We ran r2SCAN meta-GGA on an O atom (neighbours Ga at 1.85 Å (which has 4 O), Ga at 1.89 Å (5 O), Zn at 1.97 Å (4 O); H at 2.25 Å; 2.25 Å from the defect) at interstitial H (charge 0; as H on metal; nearest metals Zn at 1.8 Å, Zn at 2.3 Å, Zn at 2.4 Å, Ga at 2.7 Å and Ga at 2.8 Å) in amorphous gallium-zinc oxide (1:2 Ga:Zn) (remark: a learned potential made the glass; the structure isn't a minimum in HSE06; this form is never the stable one in HSE06) and found that its s-orbital spin population in the atom's PAW sphere is 0.004 electrons and its p component of the local spin magnetization in the PAW sphere is 0.076 electrons.

When a Zn atom (neighbours O at 1.91, 1.92 and 2.10 Å; nearest metal Zn at 2.78 Å; 1.91 Å from the defect) at an O vacancy (charge +1; the missing O was bonded to 1 In and 2 Zn; nearest metals Zn at 1.9 Å, Zn at 1.9 Å, In at 2.1 Å, Zn at 3.3 Å and Zn at 3.4 Å) in amorphous indium-zinc oxide (1:2 In:Zn) is calculated with HSE06 on r²SCAN geometries (remark: a learned potential made the glass; this form is never the stable one in HSE06), the s-orbital spin population in the atom's PAW sphere is 0.031 electrons, the p component of the local spin magnetization in the PAW sphere is 0.034 electrons and the d spin density integrated over the atom's PAW sphere is 0.003 electrons.

When an O atom (neighbours Ga at 1.85 Å (which has 4 O), Zn at 2.02 Å (4 O), Zn at 2.05 Å (4 O), Zn at 2.15 Å (5 O); 2.3 Å from the defect) at interstitial H (charge 0; as H on metal; nearest metals Zn at 1.8 Å, Zn at 1.9 Å, Ga at 2.5 Å, Ga at 3.2 Å and Zn at 3.5 Å) in amorphous gallium-zinc oxide (1:1 Ga:Zn) is calculated with LAK on r²SCAN geometries (remark: a learned potential made the glass; the structure isn't a minimum in HSE06; this form is never the stable one in HSE06), the s-orbital spin population in the atom's PAW sphere is 0.007 electrons and the p component of the local spin magnetization in the PAW sphere is 0.162 electrons.

We ran LAK on r²SCAN geometries on an O atom (neighbours Zn at 1.84 Å (which has 3 O), Zn at 1.94 Å (4 O), Zn at 1.95 Å (4 O); 2.95 Å from the defect) at an O vacancy (charge +1; the missing O was bonded to 1 Ga and 3 Zn; nearest metals Ga at 1.7 Å, Zn at 1.7 Å, Zn at 2.2 Å, Zn at 2.6 Å and Zn at 2.9 Å) in amorphous In-Ga-Zn-O (In:Ga:Zn = 1:1:4) (remark: a learned potential made the glass; this form is never the stable one in HSE06) and found that its s-orbital spin population in the atom's PAW sphere is 0.003 electrons and its p component of the local spin magnetization in the PAW sphere is 0.074 electrons.

We ran HSE06 on r²SCAN geometries on an O atom (neighbours Zn at 1.95 Å (which has 4 O), Zn at 1.97 Å (4 O), Zn at 1.99 Å (3 O), Zn at 2.04 Å (4 O); 3.16 Å from the defect) at an O vacancy (charge +1; the missing O was bonded to 1 Ga and 2 Zn; nearest metals Zn at 1.7 Å, Zn at 1.8 Å, Ga at 2.5 Å, Zn at 2.7 Å and Zn at 2.8 Å) in amorphous Ga-Zn oxide (Ga:Zn = 1:5) (remark: a learned potential made the glass; this form is never the stable one in HSE06) and found that its s-orbital spin population in the atom's PAW sphere is 0.004 electrons and its p component of the local spin magnetization in the PAW sphere is 0.049 electrons.

We ran r2SCAN meta-GGA on an O atom (neighbours Ga at 1.86 Å (which has 3 O), In at 2.10 Å (6 O), In at 2.18 Å (5 O); 3.17 Å from the defect) at an O vacancy holding one H (charge 0; as H on metal; the missing O was bonded to 1 In and 2 Ga; nearest metals Ga at 1.8 Å, Ga at 2.0 Å, In at 2.1 Å, Ga at 3.6 Å and Ga at 3.6 Å) in amorphous indium-gallium oxide (1:5 In:Ga) (remark: a learned potential made the glass; it may ionize in a larger cell; this form is never the stable one in HSE06) and found that its s-orbital spin population in the atom's PAW sphere is 0.007 electrons and its p component of the local spin magnetization in the PAW sphere is 0.070 electrons.

When a Ga atom (neighbours O at 1.84, 1.87, 1.91 and 1.93 Å; nearest metal Ga at 2.94 Å; 1.76 Å from the defect) at an O vacancy (charge +1; the missing O was bonded to 3 Ga; nearest metals Ga at 1.7 Å, Ga at 1.8 Å, Ga at 2.1 Å, Ga at 3.1 Å and Ga at 3.1 Å) in amorphous Ga2O3 is calculated with r2SCAN meta-GGA (remark: a learned potential made the glass; this form is never the stable one in HSE06), the s-orbital spin population in the atom's PAW sphere is 0.014 electrons, the p component of the local spin magnetization in the PAW sphere is 0.013 electrons and the d spin density integrated over the atom's PAW sphere is 0.007 electrons.

We ran HSE06 on r²SCAN geometries on a Zn atom (neighbours O at 1.89, 2.04 and 2.09 Å; nearest metal Zn at 2.56 Å; 2.07 Å from the defect) at an O vacancy (charge +1; the missing O was bonded to 1 In, 1 Ga and 2 Zn; nearest metals Zn at 1.8 Å, Zn at 2.1 Å, In at 2.1 Å, Ga at 2.4 Å and Zn at 3.5 Å) in amorphous In-Ga-Zn-O (In:Ga:Zn = 1:1:2) (remark: a learned potential made the glass; it may ionize in a larger cell; this form is never the stable one in HSE06) and found that its s-orbital spin population in the atom's PAW sphere is 0.049 electrons, its p component of the local spin magnetization in the PAW sphere is 0.050 electrons and its d spin density integrated over the atom's PAW sphere is 0.012 electrons.

We ran HSE06 on r²SCAN geometries on a Ga atom (neighbours O at 1.85, 1.87, 1.87 and 1.91 Å; H at 2.02 Å; nearest metal Ga at 3.07 Å; 2.02 Å from the defect) at interstitial H (charge 0; as H on metal; nearest metals Ga at 2.0 Å, Ga at 2.4 Å, Ga at 2.9 Å, Ga at 3.0 Å and Ga at 3.0 Å) in amorphous gallium-zinc oxide (5:1 Ga:Zn) (remark: a learned potential made the glass; this form is never the stable one in HSE06) and found that its s-orbital spin population in the atom's PAW sphere is -0.003 electrons, its p component of the local spin magnetization in the PAW sphere is 0.006 electrons and its d spin density integrated over the atom's PAW sphere is 0.017 electrons.

When a Zn atom (neighbours O at 1.87, 1.91 and 1.93 Å; nearest metal In at 3.05 Å; 1.96 Å from the defect) at an O vacancy holding one H (charge 0; as H on metal; the missing O was bonded to 1 In and 2 Ga; nearest metals In at 1.9 Å, Zn at 2.0 Å, In at 2.4 Å, In at 2.5 Å and Ga at 3.4 Å) in amorphous In-Ga-Zn-O (In:Ga:Zn = 4:1:1) is calculated with r2SCAN meta-GGA (remark: a learned potential made the glass; the structure isn't a minimum in HSE06; this form is never the stable one in HSE06), the s-orbital spin population in the atom's PAW sphere is 0.002 electrons, the p component of the local spin magnetization in the PAW sphere is 0.016 electrons and the d spin density integrated over the atom's PAW sphere is 0.019 electrons.

We ran HSE06 on r²SCAN geometries on a Ga atom (neighbours O at 1.83, 1.84, 1.89 and 1.94 Å; nearest metal Ga at 2.95 Å; 4.51 Å from the defect) at an O vacancy (charge +1; the missing O was bonded to 2 In and 1 Zn; nearest metals In at 1.9 Å, In at 2.2 Å, Zn at 2.5 Å, Ga at 3.4 Å and Ga at 3.6 Å) in amorphous InGaZnO4 (remark: a learned potential made the glass; this form is never the stable one in HSE06) and found that its s-orbital spin population in the atom's PAW sphere is 0.003 electrons, its p component of the local spin magnetization in the PAW sphere is 0.005 electrons and its d spin density integrated over the atom's PAW sphere is 0.002 electrons.

When an O atom (neighbours Ga at 1.95 Å (which has 5 O), In at 2.03 Å (3 O), In at 2.17 Å (5 O); 2.75 Å from the defect) at an O vacancy (charge +1; the missing O was bonded to 1 In and 2 Ga; nearest metals In at 1.5 Å, Ga at 1.8 Å, Ga at 3.5 Å, Ga at 3.5 Å and In at 3.5 Å) in amorphous In-Ga oxide (In:Ga = 1:1) is calculated with LAK on r²SCAN geometries (remark: a learned potential made the glass; this form is never the stable one in HSE06), the s-orbital spin population in the atom's PAW sphere is 0.004 electrons and the p component of the local spin magnetization in the PAW sphere is 0.057 electrons.

When an In atom (neighbours O at 2.07, 2.07, 2.15 and 2.19 Å; H at 2.00 Å; nearest metal Zn at 3.03 Å; 2.0 Å from the defect) at an O vacancy holding one H (charge 0; as H on metal; the missing O was bonded to 2 In and 1 Zn; nearest metals In at 2.3 Å, Zn at 2.5 Å, Zn at 2.6 Å, In at 2.7 Å and In at 2.8 Å) in amorphous In-Zn oxide (In:Zn = 1:5) is calculated with HSE06 on r²SCAN geometries (remark: a learned potential made the glass; the structure isn't a minimum in HSE06; this form is never the stable one in HSE06), the s-orbital spin population in the atom's PAW sphere is 0.002 electrons, the p component of the local spin magnetization in the PAW sphere is 0.004 electrons and the d spin density integrated over the atom's PAW sphere is 0.002 electrons.

When an O atom (neighbours Zn at 1.87 Å (which has 5 O), Zn at 1.89 Å (4 O), Zn at 1.93 Å (4 O); 2.31 Å from the defect) at interstitial H (charge 0; as H on metal; nearest metals Zn at 1.8 Å, Zn at 1.9 Å, Zn at 2.8 Å, Zn at 3.1 Å and Ga at 3.3 Å) in amorphous gallium-zinc oxide (2:1 Ga:Zn) is calculated with LAK on r²SCAN geometries (remark: a learned potential made the glass; this form is never the stable one in HSE06), the s-orbital spin population in the atom's PAW sphere is 0.008 electrons and the p component of the local spin magnetization in the PAW sphere is 0.198 electrons.

We ran LAK on r²SCAN geometries on a Zn atom (neighbours O at 1.85, 1.93 and 1.99 Å; nearest metal Zn at 2.96 Å; 1.96 Å from the defect) at an O vacancy (charge +1; the missing O was bonded to 1 Ga and 2 Zn; nearest metals Ga at 1.7 Å, Zn at 2.0 Å, Zn at 2.1 Å, Zn at 3.0 Å and Ga at 3.5 Å) in amorphous In-Ga-Zn-O (In:Ga:Zn = 2:1:3) (remark: a learned potential made the glass; this form is never the stable one in HSE06) and found that its s-orbital spin population in the atom's PAW sphere is 0.007 electrons, its p component of the local spin magnetization in the PAW sphere is 0.015 electrons and its d spin density integrated over the atom's PAW sphere is 0.010 electrons.

When a Zn atom (neighbours O at 1.84, 1.91 and 1.99 Å; nearest metal Ga at 2.73 Å; 2.0 Å from the defect) at an O vacancy (charge +1; the missing O was bonded to 1 In, 1 Ga and 1 Zn; nearest metals In at 1.9 Å, Zn at 2.0 Å, Ga at 2.6 Å, Ga at 3.7 Å and Ga at 3.9 Å) in amorphous In-Ga-Zn oxide (In:Ga:Zn = 1:2:1) is calculated with r2SCAN meta-GGA (remark: a learned potential made the glass; this form is never the stable one in HSE06), the s-orbital spin population in the atom's PAW sphere is -0.004 electrons, the p component of the local spin magnetization in the PAW sphere is 0.008 electrons and the d spin density integrated over the atom's PAW sphere is 0.029 electrons.

When a Ga atom (neighbours O at 1.87, 1.88 and 1.97 Å; nearest metal Ga at 2.63 Å; 1.12 Å from the defect) with the most spin in its sphere at an O vacancy (charge +1; the missing O was bonded to 2 Ga and 1 Zn; nearest metals Ga at 1.1 Å, Ga at 2.1 Å, Zn at 2.4 Å, Zn at 3.1 Å and Zn at 3.6 Å) in amorphous In-Ga-Zn-O (In:Ga:Zn = 1:3:6) is calculated with r2SCAN meta-GGA (remark: a learned potential made the glass; this form is never the stable one in HSE06), the s-orbital spin population in the atom's PAW sphere is 0.049 electrons, the p component of the local spin magnetization in the PAW sphere is 0.082 electrons and the d spin density integrated over the atom's PAW sphere is 0.020 electrons.

We ran LAK on r²SCAN geometries on an In atom (neighbours O at 2.07, 2.16, 2.20, 2.24, 2.24 and 2.49 Å; nearest metal Zn at 2.89 Å; 3.56 Å from the defect) at interstitial H (charge 0; as H on metal; nearest metals Zn at 1.8 Å, Zn at 1.8 Å, In at 3.6 Å, In at 3.6 Å and Zn at 3.6 Å) in amorphous indium-zinc oxide (1:1 In:Zn) (remark: a learned potential made the glass; this form is never the stable one in HSE06) and found that its s-orbital spin population in the atom's PAW sphere is -0.001 electrons, its p component of the local spin magnetization in the PAW sphere is -0.001 electrons and its d spin density integrated over the atom's PAW sphere is 0.000 electrons.

When an O atom (neighbours Ga at 1.88 Å (which has 4 O), Ga at 1.88 Å (4 O), In at 2.16 Å (5 O); 2.19 Å from the defect) at an O vacancy (charge +1; the missing O was bonded to 1 In and 2 Ga; nearest metals Ga at 1.8 Å, Ga at 1.9 Å, In at 2.2 Å, Ga at 3.0 Å and Ga at 3.2 Å) in amorphous In-Ga-Zn oxide (In:Ga:Zn = 1:4:1) is calculated with HSE06 on r²SCAN geometries (remark: a learned potential made the glass; this form is never the stable one in HSE06), the s-orbital spin population in the atom's PAW sphere is 0.008 electrons and the p component of the local spin magnetization in the PAW sphere is 0.094 electrons.

We ran LAK on r²SCAN geometries on an In atom (neighbours O at 2.10, 2.17, 2.23, 2.25, 2.33 and 2.33 Å; nearest metal Zn at 3.27 Å; 5.01 Å from the defect) at an O vacancy (charge +1; the missing O was bonded to 2 Ga and 1 Zn; nearest metals Ga at 1.7 Å, Ga at 1.7 Å, Zn at 2.6 Å, Ga at 3.3 Å and Zn at 3.5 Å) in amorphous In-Ga-Zn-O (In:Ga:Zn = 1:3:2) (remark: a learned potential made the glass; this form is never the stable one in HSE06) and found that its s-orbital spin population in the atom's PAW sphere is 0.003 electrons, its p component of the local spin magnetization in the PAW sphere is 0.002 electrons and its d spin density integrated over the atom's PAW sphere is 0.001 electrons.

When an In atom (neighbours O at 2.11, 2.12, 2.14, 2.21, 2.31 and 2.40 Å; nearest metal Ga at 2.94 Å; 2.97 Å from the defect) at interstitial H (charge 0; as H on metal; nearest metals Zn at 1.9 Å, Zn at 1.9 Å, In at 2.8 Å, In at 3.0 Å and Ga at 3.2 Å) in amorphous In-Ga-Zn-O (In:Ga:Zn = 2:3:1) is calculated with r2SCAN meta-GGA (remark: a learned potential made the glass; this form is never the stable one in HSE06), the s-orbital spin population in the atom's PAW sphere is -0.001 electrons, the p component of the local spin magnetization in the PAW sphere is -0.002 electrons and the d spin density integrated over the atom's PAW sphere is 0.000 electrons.

We ran HSE06 on r²SCAN geometries on an In atom (neighbours O at 2.12, 2.12, 2.16, 2.25, 2.36 and 2.41 Å; nearest metal In at 3.33 Å; 2.87 Å from the defect) at interstitial H (charge 0; as H on metal; nearest metals Zn at 1.7 Å, Zn at 1.8 Å, Zn at 2.8 Å, Zn at 2.9 Å and In at 2.9 Å) in amorphous indium-zinc oxide (1:3 In:Zn) (remark: a learned potential made the glass; the structure isn't a minimum in HSE06; this form is never the stable one in HSE06) and found that its s-orbital spin population in the atom's PAW sphere is -0.001 electrons, its p component of the local spin magnetization in the PAW sphere is -0.002 electrons and its d spin density integrated over the atom's PAW sphere is 0.000 electrons.

We ran r2SCAN meta-GGA on an In atom (neighbours O at 2.08, 2.09 and 2.10 Å; nearest metal Zn at 3.19 Å; 1.75 Å from the defect) with the most spin in its sphere at an O vacancy (charge +1; the missing O was bonded to 4 In; nearest metals In at 1.7 Å, In at 2.4 Å, In at 2.5 Å, In at 2.8 Å and Zn at 3.6 Å) in amorphous indium-zinc oxide (2:1 In:Zn) (remark: a learned potential made the glass; it may ionize in a larger cell; this form is never the stable one in HSE06) and found that its s-orbital spin population in the atom's PAW sphere is 0.115 electrons, its p component of the local spin magnetization in the PAW sphere is 0.081 electrons and its d spin density integrated over the atom's PAW sphere is 0.001 electrons.

We ran r2SCAN meta-GGA on an In atom (neighbours O at 2.04, 2.08, 2.13, 2.16 and 2.18 Å; nearest metal Zn at 3.01 Å; 4.5 Å from the defect) at interstitial H (charge 0; as H on metal; nearest metals Zn at 1.7 Å, Ga at 3.0 Å, Zn at 3.4 Å, In at 3.4 Å and In at 3.5 Å) in amorphous In-Ga-Zn-O (In:Ga:Zn = 2:1:2) (remark: a learned potential made the glass; the structure isn't a minimum in HSE06; this form is never the stable one in HSE06) and found that its s-orbital spin population in the atom's PAW sphere is -0.001 electrons, its p component of the local spin magnetization in the PAW sphere is 0.000 electrons and its d spin density integrated over the atom's PAW sphere is 0.001 electrons.

We ran LAK on r²SCAN geometries on an In atom (neighbours O at 2.09, 2.12, 2.19, 2.19, 2.25 and 2.29 Å; nearest metal Ga at 2.77 Å; 2.64 Å from the defect) at interstitial H (charge 0; as H on metal; nearest metals Zn at 1.7 Å, In at 2.6 Å, In at 2.7 Å, Zn at 3.0 Å and Ga at 3.0 Å) in amorphous In-Ga-Zn-O (In:Ga:Zn = 3:1:2) (remark: a learned potential made the glass; the structure isn't a minimum in HSE06; this form is never the stable one in HSE06) and found that its s-orbital spin population in the atom's PAW sphere is -0.003 electrons, its p component of the local spin magnetization in the PAW sphere is -0.003 electrons and its d spin density integrated over the atom's PAW sphere is 0.000 electrons.